We ran LAK on r2SCAN geometries on an In atom (bonded to 5 O at 2.07 to 2.27 Å) in amorphous-phase InGaZnO$_{4}$ (undefected host, quenched structure no. 6) (remark: such values missed their lab check, which had only other elements; a learned potential made the glass) and found that its C_Q (e²qQ/h) of ¹¹⁵In is -218 MHz.